First-principles data

## VFe3Al4 in I4/mmm
DFT-r2SCAN results
maximum local magnetic moment: 2.62 μB
μ$_{0M}$: 0.00 T
modulus of the electron spin polarization P(E$_F$): 0.00 %

## Zr3V5Bi in Ama2
DFT-r2SCAN results
remark: the magnetic order is undecided
maximum local magnetic moment: 1.46 μB
μ$_{0M}$: 0.09 T
modulus of the electron spin polarization P(E$_F$): 3 %

## YRu2O6 in Pbcn
DFT-r2SCAN results
maximum local magnetic moment: 1.09 μB
μ$_{0M}$: 0.00 T
modulus of the electron spin polarization P(E$_F$): 0.00 %
E(lowest non-FM order) − E(FM): -144.8 meV per magnetic atom

## Li36Ni9Ge2O31 in C2
r²SCAN+U results
remark: the magnetic order is undecided
maximum local magnetic moment: 1.69 μB
μ$_{0M}$: 0.10 T
E(lowest non-FM order) − E(FM): -1 meV per magnetic atom